HSE06 + SOC gives electrons in ZnC2S2O6F6 (space group R-3) a Seebeck coefficient at 900 K (doping 1e+18 per cm³) of -693 μV/K, a Seebeck coefficient at 900 K (doping 1e+19 per cm³) of -495 μV/K, a Seebeck coefficient at 900 K (doping 1e+20 per cm³) of -298 μV/K and a Seebeck coefficient at 900 K (doping 1e+21 per cm³) of -111 μV/K.

HSE06 + SOC gives electrons in KCd(NO2)3 (space group R3) (remark: The electrons are so heavy that they may hop rather than move in bands, which the calculation assumes) a Seebeck coefficient at 900 K (doping 1e+18 per cm³) of -874 μV/K, a Seebeck coefficient at 900 K (doping 1e+19 per cm³) of -676 μV/K, a Seebeck coefficient at 900 K (doping 1e+20 per cm³) of -477 μV/K and a Seebeck coefficient at 900 K (doping 1e+21 per cm³) of -277 μV/K.

HSE06 + SOC predicts that conduction electrons in Ba2ZnSbN (space group #11) has a Seebeck coefficient at 900 K (doping 1e+18 per cm³) of -348 μV/K, a Seebeck coefficient at 900 K (doping 1e+19 per cm³) of -495 μV/K, a Seebeck coefficient at 900 K (doping 1e+20 per cm³) of -304 μV/K and a Seebeck coefficient at 900 K (doping 1e+21 per cm³) of -121 μV/K.

r2SCAN + SOC predicts that hole carriers in BaLaGaS4 (space group #11) has a Seebeck coefficient at 900 K (doping 1e+18 per cm³) of 666 μV/K, a Seebeck coefficient at 900 K (doping 1e+19 per cm³) of 467 μV/K, a Seebeck coefficient at 900 K (doping 1e+20 per cm³) of 271 μV/K and a Seebeck coefficient at 900 K (doping 1e+21 per cm³) of 91 μV/K.

r2SCAN + SOC predicts that hole carriers in wurtzite magnesium telluride (space group #186) has a Seebeck coefficient at 900 K (doping 1e+18 per cm³) of 700 μV/K, a Seebeck coefficient at 900 K (doping 1e+19 per cm³) of 502 μV/K, a Seebeck coefficient at 900 K (doping 1e+20 per cm³) of 306 μV/K and a Seebeck coefficient at 900 K (doping 1e+21 per cm³) of 131 μV/K.

r2SCAN + SOC gives electrons in LiGa(NH2)4 (space group P21) a Seebeck coefficient at 900 K (doping 1e+18 per cm³) of -538 μV/K, a Seebeck coefficient at 900 K (doping 1e+19 per cm³) of -342 μV/K and a Seebeck coefficient at 900 K (doping 1e+20 per cm³) of -159 μV/K.

r2SCAN + SOC predicts that conduction electrons in CaGaSbO5 (space group #15) has a Seebeck coefficient at 900 K (doping 1e+18 per cm³) of -506 μV/K, a Seebeck coefficient at 900 K (doping 1e+19 per cm³) of -311 μV/K and a Seebeck coefficient at 900 K (doping 1e+20 per cm³) of -135 μV/K.

r2SCAN + SOC predicts that holes in K3(B12H12)I (space group R-3m) has a Seebeck coefficient at 900 K (doping 1e+18 per cm³) of 773 μV/K, a Seebeck coefficient at 900 K (doping 1e+19 per cm³) of 575 μV/K, a Seebeck coefficient at 900 K (doping 1e+20 per cm³) of 376 μV/K and a Seebeck coefficient at 900 K (doping 1e+21 per cm³) of 174 μV/K.

HSE06 + SOC predicts that conduction electrons in GeP3 (germanium triphosphide) (space group #166) has a Seebeck coefficient at 900 K (doping 1e+18 per cm³) of 8 μV/K, a Seebeck coefficient at 900 K (doping 1e+19 per cm³) of 8 μV/K, a Seebeck coefficient at 900 K (doping 1e+20 per cm³) of 8 μV/K and a Seebeck coefficient at 900 K (doping 1e+21 per cm³) of 10 μV/K.

HSE06 + SOC gives conduction electrons in PtGeSe3 (space group #12) a Seebeck coefficient at 900 K (doping 1e+18 per cm³) of -530 μV/K, a Seebeck coefficient at 900 K (doping 1e+19 per cm³) of -335 μV/K, a Seebeck coefficient at 900 K (doping 1e+20 per cm³) of -171 μV/K and a Seebeck coefficient at 900 K (doping 1e+21 per cm³) of -95 μV/K.

r2SCAN + SOC gives conduction electrons in RbHoS2 (space group #166) a Seebeck coefficient at 900 K (doping 1e+18 per cm³) of -675 μV/K, a Seebeck coefficient at 900 K (doping 1e+19 per cm³) of -477 μV/K, a Seebeck coefficient at 900 K (doping 1e+20 per cm³) of -282 μV/K and a Seebeck coefficient at 900 K (doping 1e+21 per cm³) of -114 μV/K.

r2SCAN + SOC predicts that hole carriers in CdSbS2Br (space group #12) has a Seebeck coefficient at 900 K (doping 1e+18 per cm³) of 754 μV/K, a Seebeck coefficient at 900 K (doping 1e+19 per cm³) of 556 μV/K, a Seebeck coefficient at 900 K (doping 1e+20 per cm³) of 358 μV/K and a Seebeck coefficient at 900 K (doping 1e+21 per cm³) of 168 μV/K.

HSE06 + SOC predicts that conduction electrons in CuAlGeS4 (space group #82) has a Seebeck coefficient at 900 K (doping 1e+18 per cm³) of -686 μV/K, a Seebeck coefficient at 900 K (doping 1e+19 per cm³) of -488 μV/K, a Seebeck coefficient at 900 K (doping 1e+20 per cm³) of -299 μV/K and a Seebeck coefficient at 900 K (doping 1e+21 per cm³) of -143 μV/K.

HSE06 + SOC gives hole carriers in GeP2Se6 (space group #146) a Seebeck coefficient at 900 K (doping 1e+18 per cm³) of 360 μV/K, a Seebeck coefficient at 900 K (doping 1e+19 per cm³) of 603 μV/K, a Seebeck coefficient at 900 K (doping 1e+20 per cm³) of 412 μV/K and a Seebeck coefficient at 900 K (doping 1e+21 per cm³) of 218 μV/K.

r2SCAN + SOC gives conduction electrons in rhombohedral gallium fluoride a Seebeck coefficient at 900 K (doping 1e+18 per cm³) of -550 μV/K, a Seebeck coefficient at 900 K (doping 1e+19 per cm³) of -353 μV/K and a Seebeck coefficient at 900 K (doping 1e+20 per cm³) of -168 μV/K.

HSE06 + SOC predicts that hole carriers in BiInWO6 (space group #163) has a Seebeck coefficient at 900 K (doping 1e+18 per cm³) of 560 μV/K, a Seebeck coefficient at 900 K (doping 1e+19 per cm³) of 363 μV/K, a Seebeck coefficient at 900 K (doping 1e+20 per cm³) of 184 μV/K and a Seebeck coefficient at 900 K (doping 1e+21 per cm³) of 81 μV/K.